First-principles data

Formula & System & Theory & Remark & Quadrupole coupling C_Q of ¹¹⁵In [MHz] \\
\hline
amorphous InGaZnO4 generated with a cooling rate of 3 K/ps & In atom (bonded to 5 O; 3.61 Å from the defect) at an O vacancy holding one H (charge -1; as H on metal; the missing O was bonded to 1 In, 1 Ga and 1 Zn; nearest metals In at 1.7 Å, Ga at 1.8 Å, Zn at 2.1 Å, Zn at 2.8 Å and Ga at 3.1 Å) & LAK on r2SCAN geometries & such values missed their lab check, which had only other elements; a learned potential made the glass; metals trap two of the electrons, and in HSE06 such forms are almost never as stable as charge +1 & 411 \\